DFT results

r2SCAN+rVV10 shifted to the HSE06 gap predicts that Tl2BaNbBr8 (P2/m) has a real part of the refractive index at 589 nm with the electric field 28° off the a axis of 2.07, a refractive index at 589 nm for light polarized along b of 2.19 and a principal index of refraction at λ = 589 nm with vibration direction 50° from c of 2.51.

DFT (r2SCAN) predicts that Sc4IrPd2Ag (R-3m) has a position of the reflectivity dip of 420 nm and a reflectivity at the dip of 25 %.

DFT (r2SCAN) predicts that Lu3Mg2MnS8 (R-3m) has a computed band-gap energy of 0.00 eV.

DFT (r2SCAN) predicts that Ba3ZnGa2 (Cmmm) has a CIE 1976 lightness of 85, an a* of 0.00, a CIELAB yellow-blue coordinate b* of 2 and a chroma C* of 2.

r2SCAN+rVV10 predicts that Ba3SiS5 (I4/mcm) has an E_f of -2.03 eV atom⁻¹.

DFT (r2SCAN) gives PtIn3Ga (C2/m) an Im ε_inter at ħω = 3 eV of 10 and an Im ε_inter at ħω = 5 eV of 4.4.

r2SCAN+rVV10 gives K4Tl3Cl8 (C2/m) a closest K–Cl contact distance of 3.01 Å and a closest Tl–Cl contact distance of 3.04 Å.

DFT (r2SCAN) predicts that Gd2HfO5 (C2/c) has an electron band mass of 2.00 mₑ.

DFT (r2SCAN) gives La2Co3Sn5 (Ibam) an E_f of -0.37 eV atom⁻¹.

r2SCAN+rVV10 gives Rb2TiAt6 (Fm-3m) a 4p orbital population per Rb atom (occupied states) of 6.0, a Rb 4p-band center vs. VBM (occupied states) of -11.00 eV, a 3d orbital population per Ti atom (occupied states) of 2.6, a Ti 3d-band center vs. VBM (occupied states) of -2.38 eV, a 6p orbital population per At atom (occupied states) of 5.4 and an At 6p-band center vs. VBM (occupied states) of -1.83 eV.

DFT (r2SCAN) gives TaNbSe3 (P21/m) (remark: metallic, and in good metals electrons carry most of the heat) a bulk-to-shear modulus ratio of 1.51, a longitudinal speed of sound of 3.95 km/s, a transverse wave speed cT of 2.34 km/s, a Debye-averaged speed of sound of 2.60 km/s, a Debye temp. of 282 K and a κ_min of 0.64 W/(m K).

DFT (r2SCAN) predicts that Mn5ON4 (Immm) has a 3d orbital population per Mn atom (occupied states) of 5.2, an occupied Mn 3d band center relative to the Fermi level of -3.76 eV, a 2p orbital population per O atom (occupied states) of 5.2, an occupied O 2p band center relative to the Fermi level of -5.89 eV, a 2p orbital population per N atom (occupied states) of 4.4 and an occupied N 2p band center relative to the Fermi level of -4.96 eV.

DFT (r2SCAN) predicts that Rb2BaIrO5 (Immm) has a volume of 17.0 Å³/atom.

hybrid DFT (HSE06) predicts that BaAgSb (P-6m2) has a computed lowest direct bandgap of 0.92 eV, a computed energy gap including spin-orbit interaction of 0.35 eV and a computed smallest direct gap including spin–orbit coupling (SOC) of 0.75 eV.

DFT (r2SCAN) gives CoPd8 (I4/mmm) a density of states at the Fermi energy of 0.97 per eV per atom.

r2SCAN+U gives triclinic perovskite bismuth nickelate an average QTAIM atomic volume of Bi of 15.1 Å^3, an average QTAIM atomic volume of Ni of 8.8 Å^3 and an average QTAIM atomic volume of O of 11.7 Å^3.